Simulation summary

| formula | symmetry | system | theory | result | experiment |
|---|---|---|---|---|---|
| Na$_2$Li$_9$Ti$_{19}$WB$_{48}$ | R3m, no. 160 | - | DFT (r2SCAN) | magnetic moment per atom 0.0 μ_B/atom | - |
| RuPt$_2$ | P6$_3$/mmc, no. 194 | - | r2SCAN+rVV10 | volume 15 Å3/atom | - |
| CuCrO4 | P21 | (010) surface | r2SCAN+U+rVV10 | γ$_{surf}$ 0.3 J m⁻² | - |
| ScNi$_2$Si$_3$ | I4/mmm, no. 139 | - | DFT (r2SCAN) | volume 16 Å3/atom | - |
| ordered Hg$_{0.25}$Zn$_{0.75}$Te | P$\bar{4}$3m, no. 215 | - | r2SCAN+rVV10 | Wulff-averaged surface energy 0.39 J m⁻²; flatness of the minimum-surface-energy crystal shape 1; particle elongation (Gibbs–Wulff construction) 1; particle sphericity from the Wulff construction 0.93; formation energy at a particle size of 5 nm -0.338 eV per atom | - |
| Nb$_2$MoO$_6$(SO$_4$)$_2$ | P$\bar{1}$, no. 2 | (001) face | HSE06, with the vacuum from r2SCAN+rVV10 | ionization energy I from DFT-HSE06 10.63 eV; HSE06 electron affinity of the most stable surface 7.28 eV | - |
| MAX-phase Ti$_2$GeC | - | (10$\bar{1}$0) face | DFT (r2SCAN) | γ$_{surf}$ 1.8 J m⁻² | - |
| B$_{24}$SbAs$_{23}$ | P31m, no. 157 | (10$\bar{1}$0) face | r2SCAN+rVV10 | γ$_{surf}$ 1.6 J m⁻² | - |
| ordered Ga$_{0.5}$Al$_{1.5}$Te$_3$ | P1, no. 1 | - | r2SCAN+rVV10 | ΔH$_f$ -0.5 eV per atom | - |
| Y$_2$HfO$_5$ | Cmcm, no. 63 | - | r2SCAN+U ΔSCF, scaled to measurement | estimated lowest 4f→5d absorption energy of Ce³⁺ 3.12 eV | - |
| CsCd$_4$As$_3$ | P4/mmm, no. 123 | - | r2SCAN+rVV10 | magnetic moment per atom 0.0 μ_B/atom | - |
| V$_4$Mo$_3$Tc | R$\bar{3}$m, no. 166 | (01$\bar{1}$8) face | DFT (r2SCAN) | γ$_{surf}$ 3.0 J m⁻² | - |
| Ag$_2$CuTaS$_4$ | P$\bar{4}$2m, no. 111 | - | hybrid DFT (HSE06) | calculated smallest direct gap 3.40 eV; calculated band gap including spin-orbit coupling 2.78 eV; D$_{calc}$ 4.63 g/cm^3; energy relative to the most stable decomposition products -7 meV atom⁻¹ | - |
| InSnF$_7$ | P2$_1$, no. 4 | - | evGW0 from r2SCAN | evGW0 direct band gap 8.12 eV | - |
| RbSbTeSe | R3m, no. 160 | - | r2SCAN+rVV10 | G 19 GPa; Young's modulus 48 GPa | - |
| HgSe | Pnma, no. 62 | - | hybrid DFT (HSE06) | calculated smallest direct gap 1.99 eV; calculated band gap including spin-orbit coupling 1.61 eV | HgSe (F-43m): band gap = 0.0 eV (zero-gap material) |